First-principles data

formula	symmetry	system	functional	remark	result
wurtzite GaN	P63mc	Sc on Ga's site next to Si on Ga's site, charge +1, C1 symmetry, local vibrational mode: the 3rd highest of 7, mainly a stretch of N-Si	DFT-r2SCAN	may lie within the host's longitudinal optical band	harmonic wavenumber 772 cm-1; harmonic wavenumber (³⁰Si in place of ²⁸Si at the defect's Si) 769 cm-1; harmonic wavenumber (¹⁵N in place of ¹⁴N at an N 1.78 Å from the defect's Si) 758 cm-1
a single W adatom on Ru(0001) with Sb in a quarter of its top layer	-	-	DFT-PBEsol	the added element's arrangement is assumed	distance to the nearest Ru atom (at the easiest hop's saddle) 2.21 Å; height above the clean surface's outermost atom (at the easiest hop's saddle) 1.25 Å; Bader charge (at the easiest hop's saddle) 0.42 e; magnitude of its Hirshfeld spin moment (at the easiest hop's saddle) 0.00 μB
Si3N4	P6_3/m	brittle cleavage on a (10-10) plane containing an interstitial hydrogen layer, β-Si3N4 type, H coverage of the cleavage plane 9.06 atoms/nm² (2 per primitive 1×1 cell), neutral supercell, cleavage between atomic layers 1.24 Å apart, Si termination on both faces	HSE06 on r2SCAN geometries	not checked against measurements; may depend on the slab's thickness	change in the relaxed work of separation per H atom (its segregation energy from the crystal to the new surface, negative if it embrittles) -1.85 eV; relative change in the relaxed work of separation (from the pure crystal's) -55.7 %; relaxed work of separation (both faces together) 2.13 J/m²
(2×2) adatom and rest-atom reconstruction of bare Si(111)	-	O atom (in ClMoO2; bonded to Mo, and to Si of the surface; one of 2 alike) of reacted MoO2Cl2 (split into ClMoO2 (on Si) and Cl (on Si)), adsorbed at a surface density of 0.65 × 10¹⁴ per cm²	r2SCAN ΔSCF on r2SCAN+rVV10 geometries	not checked against measurements; the real surface's full reconstruction is left out; other products may be lower	initial-state part of the O 1s shift (relative to O bonded to Mo in gaseous MoO2Cl2) -0.86 eV
HfZrO4	Pc	Mg–Sr defect pair (Mg_Hf–Sr_Hf), polar orthorhombic phase, Hf and Zr in alternate (001) planes, charge -1, spin 1/2, about C1 symmetry, nucleus: Sr with 7 O at 2.32 to 2.49 Å, part of the defect, 3.2 Å from the atom with the most spin	DFT-HSE06	this charge is never the stable one; the isotropic part lacks core polarization	isotropic ⁸⁷Sr hyperfine coupling a -9.26 MHz; axial ⁸⁷Sr hyperfine coupling b (A∥ = a + 2b) -3.43 MHz
PtSi	Pnma	interstitial O	DFT-r2SCAN	not checked against measurements; a lower pair with a displaced host atom isn't counted; the crystal distorts easily, so it may depend on the cell; may depend on the cell's size	formation energy relative to that of O's most stable site (extreme Pt-rich limit, where a native defect costs no energy) 1.62 eV; formation energy relative to that of O's most stable site (extreme Si-rich limit, where a native defect costs no energy) 2.18 eV; formation energy relative to that of O's most stable site (chemical potentials midway between their two extremes) 1.90 eV
clean Ge(001) 2×1	-	reaction Ge2H6(g) → Ge2H5* + H* (dissociative adsorption; Ge2H5 goes to the Sn atom and H to the Ge atom) at neighbouring atoms of two dimers in one row (bare Ge and bare Sn), surface cell area 2.56 nm²	r2SCAN+rVV10	this method missed its lab check on barriers	activation barrier (from the adsorbed state) 0.63 eV; transition-state energy (relative to the separated reactants) 0.04 eV; reverse barrier 1.48 eV; overall barrier (largest rise from any state to a later one) 0.63 eV
amorphous Ga-Zn oxide (Ga:Zn = 1:1)	-	Zn atom (with a share of the trapped electrons; neighbours O at 1.92, 2.22 and 2.30 Å; nearest metal Zn at 2.39 Å; 1.66 Å from the defect) at an O vacancy holding one H (charge -1; as H on metal; the missing O was bonded to 1 Ga and 3 Zn; nearest metals Zn at 1.7 Å, Ga at 1.7 Å, Zn at 1.8 Å, Zn at 2.1 Å and Zn at 3.7 Å)	LAK ΔSCF on r2SCAN geometries	not checked against measurements; a learned potential made the glass; it may ionize in a larger cell; metals trap two of the electrons; without the cell's charged background, about 0.2 eV higher per unit of positive charge	core-level Zn 2p binding-energy shift (relative to its element's mean in the defect-free film) -0.51 eV
outward hopping of N at the Al termination of Al3Ti(110)	-	1.4 N nm⁻², initial state: lowest-energy site 2.15–5 Å deep, final state: lowest-energy site ≤ 2.15 Å deep	r2SCAN+rVV10 + harmonic transition-state theory on rescaled rev-vdW-DF2 geometries and vibrations	not checked against measurements	log10 of the rate constant in s⁻¹ (200 °C) -1.4; log10 of the rate constant in s⁻¹ (300 °C) 1.1; log10 of the rate constant in s⁻¹ (400 °C) 2.8
an SnS-type monolayer of SnTe	-	at -2% strain along the armchair axis with the other axis held, in a form that is relaxed from a start with the two planes slid opposite ways, and the metals close together between the chalcogens, on the polar form's lattice	DFT-r2SCAN	not checked against measurements	energy relative to the polar form 162.38 meV per 4-atom cell
gaseous As(vinyl)	-	name: vinylarsenic	binary-encounter-Bethe (BEB) theory on G0W0 levels//ωB97X-D3(BJ)	not checked against measurements	electron-impact ionization rate coefficient (Maxwellian electrons, kT = 2 eV) 5.4e-16 m³/s; electron-impact ionization rate coefficient (Maxwellian electrons, kT = 3 eV) 3.5e-15 m³/s; electron-impact ionization rate coefficient (Maxwellian electrons, kT = 5 eV) 1.8e-14 m³/s; electron-impact ionization rate coefficient (Maxwellian electrons, kT = 10 eV) 8e-14 m³/s
a free-standing (001) film of 6 cation layers cut from polar orthorhombic (Pca21) Hf0.5Zr0.5O2	-	polar axis c, Hf and Zr in alternate planes, 1×2 cell, with 2 × (OH⁻ added on the positive face and H⁺ added on the negative face), doped with 1 La for Hf and 1 F for O per 53 Å² cell, dopants in the middle layers	r2SCAN+rVV10	not checked against measurements; includes a lasting rearrangement of the host; includes a rearrangement of a face	solution energy (taking up hexagonal La2O3 and HF and giving off monoclinic HfO2 and H2O) -0.823 eV per La
monoclinic Ga2O3	-	vacancy–H defect pair (V_Ga–H_i), Ga site, CN = 4 (O), d_avg = 1.84 Å, M = 2 μB (q = 0), 1 μB (q = -1), metastable at q = 0	DFT-HSE06	one charge is never the lowest (negative U); the spin is unsure; such energies were too low in their lab check	vertical emission energy if radiative (electron capture at charge 0) 1.63 eV; vertical photoionization energy (electron release from charge -1) 4.15 eV
4H-SiC	-	substitutional Cd impurity at the Si site (Cd_Si), 4H polytype, charge -1, spin 1/2, on the hexagonal site of Si, about C1 symmetry, nucleus: C with 3 Si at 1.84 to 1.85 Å and 1 Cd at 2.22 Å, with the most spin	DFT-HSE06	-	principal ¹³C hyperfine value (smallest in size) -0.65 MHz; principal ¹³C hyperfine value (middle in size) -0.73 MHz; principal ¹³C hyperfine value (largest in size) 128 MHz; core-polarization part of the isotropic ¹³C hyperfine coupling -50.2 MHz
amorphous In-Ga oxide (In:Ga = 1:5)	-	O atom (bonded to 3 Ga at 1.86 to 2.08 Å), defect-free, quenched sample 5	DFT-r2SCAN	such values missed their lab check; a learned potential made the glass	quadrupole coupling C_Q of ¹⁷O 3.97 MHz; field-gradient asymmetry η 0.27
amorphous indium gallium zinc oxide (In:Ga:Zn = 2:3:1 in atomic ratio) with interstitial chlorine	-	-	HSE06 (relaxed in HSE06)	a learned potential made the glass; not checked against measurements; a lower hop is often missed; one hop doesn't show how mobile it is	standard deviation over sites of the lowest single-hop barrier (charge -1, Cl moves to another place) 0.54 eV
monoclinic HfO2	P2_1/c	N–Ta defect pair (N_O–Ta_Hf), lowest formation energy configuration for each q	DFT-HSE06	the supercell may bias an open shell's anisotropy; its two charges lie on unlike sites or axes; not checked against measurements	transition level above the valence band top at a hydrostatic volume change of -1.5% (0/-1) 5.091 eV; transition level above the valence band top at a hydrostatic volume change of +1.5% (0/-1) 4.985 eV; transition level above the valence band top at -2% biaxial strain in the (001) plane (0/-1) 5.241 eV; transition level above the valence band top at +2% biaxial strain in the (001) plane (0/-1) 4.868 eV; transition level above the valence band top at -1% strain under uniaxial stress along [100] (0/-1) 5.094 eV; transition level above the valence band top at +1% strain under uniaxial stress along [100] (0/-1) 4.964 eV
rhombohedral perovskite LaAlO3	-	substitutional As impurity at the La site (As_La), each chemical potential set to the energy per atom of the pure element	rev-vdW-DF2 with HSE06 band edges	not checked against measurements	formation energy with Fermi level in mid gap 7.77 eV; most stable charge with Fermi level in mid gap 0.00 e
adsorbed SiH2CH3 on the silicon-terminated (110) surface of Mo3Si already bearing 3.7 N(CH3)2 per square nanometer	-	1.35 nm² surface supercell	RPBE//rev-vdW-DF2	the same calculation in rev-vdW-DF2 missed its lab check on clean surfaces; the layer rearranges into a higher form than its reference, and a lower one may exist; the search may have missed a lower arrangement of the layer	formation energy (against CH4(g), SiH4(g) and H2(g)) -0.09 eV; change in adsorption energy from the clean surface (positive if weaker) 0.31 eV
a-Si:H with 10 at.% H (H12Si108 model)	-	reaction Si-H + HBr → Si-Br + H2 of one molecule with one Si-H bond, at one 1.5 Å bond picked as typical, with the attacked Si bonded to H at 1.50, Si at 2.38, Si at 2.39 and Si at 2.41 Å, and the leaving H to 1 Si, with the molecule beside it, before it reacts	r2SCAN+rVV10	a learned potential made the glass	distance from the attacked Si to the leaving H 1.55 Å; distance from the attacked Si to the molecule's Br 3.30 Å; distance from the molecule's Br to the transferred H 1.52 Å; distance from the leaving H to the transferred H 1.22 Å
pristine p(2×2)-reconstructed Ge(100) with buckled dimers	-	surface Ge atom (bonded to 3 Ge, and to C of the adsorbate; 0.5 Å below the adsorbate-free surface's top heavy atom) beside intact adsorbed RuCp2, adsorbed at a surface density of 0.78 × 10¹⁴ per cm²	r2SCAN+rVV10	partly dissociated, with a bond stretched by over 18%	bond length Ge-Ge 2.44 Å; bond length Ge-C (to the adsorbate) 1.97 Å
near-interface V_Si at the polar faces of 4H-SiC under nitrided SiO2	-	6.4 Å into the 4H-SiC from interface 2, the C face, (000-1), of 4H-SiC against nitrided SiO2, at a site bonded to 4 C	DFT-r2SCAN	one site in one model; the same calculation in HSE06 missed its lab check	effective correlation energy U (charge -2) 0.39 eV; effective correlation energy U (charge -3) 0.45 eV
single W adatom on graphene under 1.5% of biaxial tension	-	-	transition-state theory on PBEsol	the same calculation in r2SCAN+rVV10 missed its lab check on barriers; assumes that the spin changes freely along the path; functionals disagree on its spin; the prefactor is assumed, and may be tenfold off	rate per path of hopping in the easiest direction (25 °C) 1.2e+06 s⁻¹; rate per path of hopping in the easiest direction (100 °C) 3.4e+07 s⁻¹; rate per path of hopping in the easiest direction (250 °C) 1.6e+09 s⁻¹; rate per path of hopping in the easiest direction (400 °C) 1.5e+10 s⁻¹
polar Pca2₁ phase of HfO2 with 3.12 cat.% Y and 3.12 cat.% V	-	zero pressure, one Hf30YVO64 SQS	DFT (LDA)	not checked against measurements	lattice constant a 5.193 Å; lattice constant b 4.977 Å; lattice constant c 5.002 Å
transition state for the gas-phase addition reaction RuOF4 + HI → Ru(OH)F4I	-	on the singlet potential energy surface	ωB97X-D3(BJ)	spin-contaminated	H-I distance (breaking bond) 1.86 Å; H-I Mayer bond order (breaking bond) 0.55; Ru-I distance (forming bond) 2.77 Å; Ru-I Mayer bond order (forming bond) 0.86; H-O distance (forming bond) 1.24 Å; H-O Mayer bond order (forming bond) 0.38
GaN, layered hexagonal, buckling suppressed by constraint, cation-site dopants Be (8.33%) and Ge (8.33%)	-	zero pressure, one Ga40Be4Ge4N48 SQS	r2SCAN+rVV10	-	effective coordination number of N 3.3; mean bond length of N 1.894 Å
amorphous Al2O3 surface with an F coverage of 7.2 nm⁻²	-	ligand transfer F* + Zn(C2H5)2 → C2H5* + ZnF(C2H5), which hands C2H5 to a top Al atom (originally bonded to 2 O and 2 F), surface unit cell of 1.11 nm²	r2SCAN+rVV10	this method missed its lab check on barriers; one patch of a glass that a learned potential made; the surface is metastable, as it has a lower form	activation barrier (from the adsorbed state) 0.49 eV; transition-state energy (relative to the separated reactants) -0.34 eV; reverse barrier (from the adsorbed products) 0.21 eV
GaSb (space group F-43m) doped with 5.5×10²⁰ cm⁻³ Zn occupying 3.12% of the Ga sublattice	-	neutral dopants in a periodic supercell, lattice constants fixed at the undoped r2SCAN+rVV10 values, without SOC	TASK on r2SCAN geometries	not checked against measurements	Fermi level below the valence band edge (undoped host with as many holes in jellium) 0.272 eV
wurtzite AlN	-	Ca–Ca defect pair (Ca_Al–Ca_Al), lowest formation energy configuration for each q	DD-r2SCAN	the spin is unsure; not checked against measurements	lowest principal value of the elastic dipole (positive if it expands the crystal) (charge +1, Fermi level at the valence band top) 30.5 eV; middle principal value of the elastic dipole (positive if it expands the crystal) (charge +1, Fermi level at the valence band top) 33.8 eV; highest principal value of the elastic dipole (positive if it expands the crystal) (charge +1, Fermi level at the valence band top) 35.7 eV
ScF3(100) (6-fold coordinated site)	-	reaction Sc(py)* + 3 F* → Sc vacancy + ScF3(py)(g) (py = pyridine) at a top Sc atom (originally bonded to 6 F), surface unit cell of 1.62 nm²	HSE06-D3(BJ)//r2SCAN+rVV10	not checked against measurements; a state may be metastable; includes a rearrangement of the surface; the vacancy's form may be peculiar to r2SCAN+rVV10	desorption energy of the etch product 4.86 eV
quartz-type GeO2	-	vacancy–H defect pair (V_Ge–H_i), charge -1, C1 symmetry, local vibrational mode: the 5th highest of 5, mostly of atoms other than the defect's H and O, in a phonon gap	DFT-r2SCAN	its lab check passed, but had no case like this	isotope shift of the harmonic wavenumber (¹⁸O in place of ¹⁶O at the defect's O) -0.7 cm-1
B-O bond-breaking reaction of water with the borosilicate glass model B(OH)2-OSi(OH)3 in aqueous solution	-	1 extra explicit H2O, pure water, associative mechanism	LC-ωPBE-D3(BJ)/SMD//B3LYP-D4	this method missed its lab check	Gibbs energy of the reactant complex relative to the separated reactants (25 °C) 15.2 kJ/mol; Gibbs energy of the first transition state relative to the separated reactants (B-O forms, 25 °C) 44.2 kJ/mol; Gibbs energy of the intermediate relative to the separated reactants (adduct, 25 °C) 39.2 kJ/mol; Gibbs energy of the second transition state relative to the separated reactants (B-O breaks and 2 H transfers, 25 °C) 79.3 kJ/mol; Gibbs energy of the product complex relative to the separated reactants (25 °C) 18.9 kJ/mol